First-principles data

- triclinic ordered NbWSe3.5Te0.5 (P1, triclinic), Se-site As (As(Se)) (site 3 of 7), substituted fraction x = 1/14: r²SCAN+D3(BJ) lattice parameter along the a axis 3.412 Å, b-axis lattice constant 5.916 Å, c lattice constant 13.43 Å, mean dopant–neighbour distance over the 3 closest atoms 2.546 Å, volume change per atom -0.467 %